Computed values

crystal  symmetry  system  functional  result
V5RuGa2  P-4m2  -  r2SCAN  spectral width of the indefinite-permittivity range 0.00 eV; absorptive part ε_2 of the interband dielectric function averaged from 800 to 2500 nm 60
NaCeZrS₄  Imma  -  r2SCAN+rVV10  average volume per atom 26.0 Å³ per atom
BaIn₁₁Sn  C2/m  119Sn Mössbauer spectrum  r2SCAN  δ_IS (Sn, rel. to CaSnO₃ or SnO₂) 2.65 mm/s; tin quadrupole splitting Δ 1.01 mm/s; EFG V_zz (Sn) -11.6 ×10²¹ V/m²; Sn quadrupolar asymmetry parameter η_Q 0.54
FeCo₂Pt₆  C2/m  -  r2SCAN  Fe local moment 3.44 μ_B; Co local moment 2.22 μ_B
CaVF₆  P-1  -  r2SCAN+U  mean Bader atomic volume of calcium 12.0 Å^3; mean Bader atomic volume of vanadium 6.4 Å^3; mean Bader atomic volume of fluorine 16.4 Å^3
Y₂Sc₃Pd₂  C2/m  -  r2SCAN  mean net atomic charge of Y from Bader analysis 1.14 e; mean net atomic charge of Sc from Bader analysis 0.95 e; mean net atomic charge of Pd from Bader analysis -2.57 e
TlYMgBr₆  P-31c  -  r2SCAN+rVV10  n-type DOS effective mass 1.4 mₑ; effective density of states at the conduction band edge at 300 K 4.3e+19 cm⁻³; energy of the next conduction band above the lowest one 0.00 eV; hole effective mass 0.90 mₑ; valence band DOS mass 0.87 mₑ; hole effective density of states (Nv) at 300 K 2e+19 cm⁻³
CsNbS₃  P2₁/m  -  r2SCAN+rVV10  b-axis hole effective mass 0.48 mₑ; m_h* (3° from a) 1.6 mₑ; hole effective mass at 3° from the normal to the ab plane 3.9 mₑ
Rb₂Ca(CO₃)₂  R-3m  -  r2SCAN  mean net atomic charge of Rb from Bader analysis 0.87 e; mean net atomic charge of Ca from Bader analysis 1.66 e; mean net atomic charge of C from Bader analysis 2.35 e; mean net atomic charge of O from Bader analysis -1.35 e
CaCrC  P4/nmm  -  r2SCAN+rVV10  free-carrier plasma energy without interband screening 2.72 eV; lowest of the three principal unscreened plasma energies 1.54 eV; first (lowest) plasmon energy 11.02 eV; solar absorptance of an opaque sample 53 %; luminous transmittance of a 10 nm thick film 38 %; spectral width of the indefinite-permittivity range 0.00 eV
Rb2LaYSe4  P2/m  -  r2SCAN+rVV10  energy above the ground-state hull 9 meV/atom; atomization energy per atom 4.69 eV/atom; density 4.65 g cm⁻³
KAg₂MnCl₈  P-1  -  r2SCAN+U+rVV10  valence-band separation E_v1 − E_v2 within the VBM spin channel 0.11 eV
GaSiF₅  Immm  -  r2SCAN shifted to the HSE06 gap  refractive index n_a at 589 nm 1.63; refractive index along the b axis at 589 nm 1.52; c-axis refractive index at 589 nm 1.51
Sr₃Ir₂C  C2/c  -  r2SCAN  EFG V_zz (C) -4.56 ×10²¹ V/m²; C quadrupolar asymmetry parameter η_Q 0.09
BiClF₈  P-1  -  r2SCAN+rVV10 shifted to the HSE06 gap  threshold energy for direct absorption of 1 per micrometer 4.54 eV; calculated absorption threshold measured from the band-gap energy 0.20 eV; threshold energy for direct absorption of 10 per micrometer 5.49 eV; 589 nm absorption coefficient due to k-conserving transitions 0.00 per μm; ideal solar cell efficiency η (thickness L = 0.5 μm, direct absorption) 0.0 %
GeSiO4  P3121  -  r2SCAN  shear modulus μ 35.3 GPa; Young's modulus E 83.0 GPa; Poisson's coefficient ν 0.18; density 3.50 g cm⁻³; K 42.0 GPa; universal anisotropy index A^U 0.58